Calculations on a copper atom occupying an iridium lattice site in IrCo$_{3}$Si$_{4}$ (R3, rhombohedral) (1 of 4 replaced) with PBEsol yield a ΔE$_{sub}$ of 1.41 eV.